DFT results

trogtalite (CoSe2), (001) facet, thickness t = 5.8 Å by DFT (PBEsol) (remark: doubtful: it includes the strain energy of another functional's geometry) => surface energy 0.69 J/m2
Ta (No. 229), W_Ta, substitution level 1/32 by revPBE => density of states within about 0.4 eV of the Fermi level 1.241 states/eV per atom
ScAlN2 (R-3m), C substituting for N, 1 in 14 by r2SCAN meta-GGA => theoretical widest gap near the Fermi level 0.924 eV, theoretical gap between filled and empty levels 0.000 eV
TaNbCTe (Imm2), (100) surface, 6.4 Å film by vdW-DF-cx => work function 3.74 eV
ordered Cd0.25Zn0.75O (No. 156), neutral V_O (site 3 of 4), 32-atom supercell, elemental reference states by r2SCAN meta-GGA (remark: doubtful: it includes the strain energy of another functional's geometry) => formation energy 4.29 eV
ordered HgS0.5Se0.5(11-20) surface (No. 156), thickness t = 6.4 Å by DFT (PBEsol) => electron affinity 4.45 eV
theta-Al2O3(100) surface, thickness t = 11.6 Å by DFT (PBEsol) => electron affinity 2.79 eV; vs measured: Al2O3 (phase not stated): electron affinity = 1 eV
Ir2AlGa (P4/mmm) by DFT-LDA => density of states within about 0.4 eV of the Fermi level 0.279 states/eV per atom